First-principles data

Crystal	Symmetry	Case	Functional	Remark	Result
Cu2CdO4	#141	valence-band holes	HSE06 + SOC	-	(PF/τ)_max (300 K) 33 ×10¹⁰ W/(m K² s); (PF/τ)_max (600 K) 48 ×10¹⁰ W/(m K² s); (PF/τ)_max (900 K) 52 ×10¹⁰ W/(m K² s)
ZnIn4P4S	#160	valence-band holes	HSE06 + SOC	-	maximum PF/τ at room temperature with a Seebeck coefficient of at least 100 μV/K in magnitude 5.2 ×10¹⁰ W/(m K² s); maximum PF/τ at 900 K with a Seebeck coefficient of at least 100 μV/K in magnitude 20 ×10¹⁰ W/(m K² s)
BaNi2S4	#11	valence-band holes	HSE06 + SOC	-	(PF/τ)_max (300 K) 9.1 ×10¹⁰ W/(m K² s); (PF/τ)_max (600 K) 22 ×10¹⁰ W/(m K² s); (PF/τ)_max (900 K) 29 ×10¹⁰ W/(m K² s)
chekhovichite (Bi2Te2O5(TeO3)2)	-	n-type carriers	r2SCAN + SOC	The electrons are so heavy that they may hop rather than move in bands, which the calculation assumes	(PF/τ)_max (300 K) 4.4 ×10¹⁰ W/(m K² s); (PF/τ)_max (600 K) 6.0 ×10¹⁰ W/(m K² s); (PF/τ)_max (900 K) 6.7 ×10¹⁰ W/(m K² s)
Ca2Sc2Si2O	#139	valence-band holes	HSE06 + SOC	-	(PF/τ)_max (300 K) 4.9 ×10¹⁰ W/(m K² s); (PF/τ)_max (600 K) 11 ×10¹⁰ W/(m K² s); (PF/τ)_max (900 K) 18 ×10¹⁰ W/(m K² s)
Zn2Ti3O8	#212	valence-band holes	r2SCAN + SOC	-	(PF/τ)_max (600 K) 17 ×10¹⁰ W/(m K² s); (PF/τ)_max (900 K) 18 ×10¹⁰ W/(m K² s)
α-magnesium pyrovanadate	-	n-type carriers	r2SCAN + SOC	The electrons are so heavy that they may hop rather than move in bands, which the calculation assumes	(PF/τ)_max (300 K) 3.2 ×10¹⁰ W/(m K² s); (PF/τ)_max (600 K) 3.3 ×10¹⁰ W/(m K² s); (PF/τ)_max (900 K) 3.1 ×10¹⁰ W/(m K² s)
As2Se2S	#12	n-type carriers	HSE06 + SOC	-	(PF/τ)_max (900 K) 34 ×10¹⁰ W/(m K² s)
Sb4O5Cl2	#14	n-type carriers	HSE06 + SOC	-	(PF/τ)_max (600 K) 17 ×10¹⁰ W/(m K² s)
La2MgHfO6	#14	valence-band holes	r2SCAN + SOC	-	(PF/τ)_max (300 K) 11 ×10¹⁰ W/(m K² s); (PF/τ)_max (600 K) 17 ×10¹⁰ W/(m K² s); (PF/τ)_max (900 K) 19 ×10¹⁰ W/(m K² s)
SrBi2O6	#193	valence-band holes	HSE06 + SOC	-	(PF/τ)_max (300 K) 12 ×10¹⁰ W/(m K² s); (PF/τ)_max (600 K) 24 ×10¹⁰ W/(m K² s); (PF/τ)_max (900 K) 29 ×10¹⁰ W/(m K² s)
Rb4CaBr6	#167	valence-band holes	HSE06 + SOC	The holes are so heavy that they may hop rather than move in bands, which the calculation assumes	(PF/τ)_max (300 K) 2.6 ×10¹⁰ W/(m K² s); (PF/τ)_max (600 K) 3.4 ×10¹⁰ W/(m K² s); (PF/τ)_max (900 K) 3.9 ×10¹⁰ W/(m K² s)
Sc4OsCl4	#15	n-type carriers	HSE06 + SOC	-	(PF/τ)_max (300 K) 13 ×10¹⁰ W/(m K² s); (PF/τ)_max (600 K) 15 ×10¹⁰ W/(m K² s); (PF/τ)_max (900 K) 15 ×10¹⁰ W/(m K² s)
Sc2Zr8O19	#115	valence-band holes	HSE06 + SOC	The holes are so heavy that they may hop rather than move in bands, which the calculation assumes	(PF/τ)_max (300 K) 4.3 ×10¹⁰ W/(m K² s); (PF/τ)_max (600 K) 13 ×10¹⁰ W/(m K² s); (PF/τ)_max (900 K) 22 ×10¹⁰ W/(m K² s)
lanthanum oxyhydride	#129	valence-band holes	r2SCAN + SOC	-	(PF/τ)_max (600 K) 8.3 ×10¹⁰ W/(m K² s); (PF/τ)_max (900 K) 11 ×10¹⁰ W/(m K² s)
AuAsTeO6	#163	valence-band holes	r2SCAN + SOC	The undoped crystal's own electrons and holes change the coefficient by 10 μV/K or more up to 10²¹ per cm³ at 300 K, up to 10²¹ at 600 K and up to 10²¹ at 900 K, and the second set's often at heavier doping and lower temperature too. Those values, of which some even have their sign reversed, hang on the overlap, and on giving electrons and holes the same relaxation time. r2SCAN can close a real gap	(PF/τ)_max (600 K) 13 ×10¹⁰ W/(m K² s); (PF/τ)_max (900 K) 6.3 ×10¹⁰ W/(m K² s)
Ba2SiS4	Pnma	electrons	r2SCAN + SOC	-	(PF/τ)_max (900 K) 29 ×10¹⁰ W/(m K² s)
Ba2SnS3F2	#62	n-type carriers	r2SCAN + SOC	-	(PF/τ)_max (300 K) 4.3 ×10¹⁰ W/(m K² s); (PF/τ)_max (600 K) 7.6 ×10¹⁰ W/(m K² s); (PF/τ)_max (900 K) 8.8 ×10¹⁰ W/(m K² s)
tungsten ditelluride	#187	valence-band holes	HSE06 + SOC	-	(PF/τ)_max (300 K) 6.1 ×10¹⁰ W/(m K² s); (PF/τ)_max (600 K) 12 ×10¹⁰ W/(m K² s); (PF/τ)_max (900 K) 18 ×10¹⁰ W/(m K² s)
La2MgSnO6	R-3	electrons	HSE06 + SOC	-	(PF/τ)_max (300 K) 6.0 ×10¹⁰ W/(m K² s); (PF/τ)_max (600 K) 20 ×10¹⁰ W/(m K² s); (PF/τ)_max (900 K) 42 ×10¹⁰ W/(m K² s)
Sb2AsS2	#12	n-type carriers	HSE06 + SOC	-	maximum PF/τ at 900 K with a Seebeck coefficient of at least 100 μV/K in magnitude 59 ×10¹⁰ W/(m K² s)
hexagonal GeSb4Te7	P-3m1	holes	r2SCAN + SOC	The undoped crystal's own electrons and holes change the coefficient by 10 μV/K or more up to 10¹⁸ per cm³ at 300 K, up to 10¹⁹ at 600 K and up to 10²⁰ at 900 K, and the second set's often at heavier doping and lower temperature too. Those values hang on the gap, and on giving electrons and holes the same relaxation time. r2SCAN usually makes a gap too narrow. HSE06 gives these bands a gap of 0.10 eV	(PF/τ)_max (600 K) 34 ×10¹⁰ W/(m K² s); (PF/τ)_max (900 K) 42 ×10¹⁰ W/(m K² s)
C9H9Br2CuN2	C2/m	holes	HSE06 + SOC	The holes are so heavy that they may hop rather than move in bands, which the calculation assumes	(PF/τ)_max (300 K) 1.8 ×10¹⁰ W/(m K² s)
SrUO4	R-3m	holes	HSE06 + SOC	-	(PF/τ)_max (300 K) 27 ×10¹⁰ W/(m K² s); (PF/τ)_max (600 K) 38 ×10¹⁰ W/(m K² s); (PF/τ)_max (900 K) 43 ×10¹⁰ W/(m K² s)